PBE gives the (001) surface of CoPd in Fd-3m (7.5 Å film) a total magnetic moment per atom of 1.13 μ_B/atom.
rev-vdW-DF2 predicts that a (11-20) film of MoB$_{2}$ (ca. 11 Å thick, outermost molybdenum exchanged for chromium) has a total magnetic moment per atom of 0.18 μ_B/atom.